rev-vdW-DF2 gives SiF<sub>4</sub>(a) → SiF<sub>3</sub>(a) + F(a) on the Si-terminated (10-12) face of NbSi<sub>2</sub> a length of the breaking Si-F bond in the transition state of 1.73 Å, an imaginary frequency of the transition state (magnitude, rigid slab) of 75 1/cm, a net Bader charge on the adsorbate in the activated complex of -0.39 e and a zero-point vibrational energy correction to the forward reaction barrier of -0.03 eV.
rev-vdW-DF2 predicts that SiCl<sub>2</sub>F<sub>2</sub>_ad → SiCl<sub>2</sub>F_ad + F_ad on TiSi<sub>2</sub>(021) (C49 phase, Si termination, axes b > c > a) has a length of the breaking Si-F bond in the transition state of 1.69 Å, an imaginary frequency of the transition state (magnitude, rigid slab) of 90 1/cm, a net Bader charge on the adsorbate in the activated complex of -0.36 e and a zero-point vibrational energy correction to the forward reaction barrier of -0.04 eV.
rev-vdW-DF2 predicts that the elementary step SiF<sub>3</sub>* → SiF<sub>2</sub>* + F* on Si-terminated MoSi<sub>2</sub>(10-11) (hexagonal phase) has a length of the breaking Si-F bond in the transition state of 2.10 Å, an imaginary frequency of the transition state (magnitude, rigid slab) of 118 1/cm, a net Bader charge on the adsorbate in the activated complex of -0.73 e and a zero-point vibrational energy correction to the forward reaction barrier of -0.02 eV.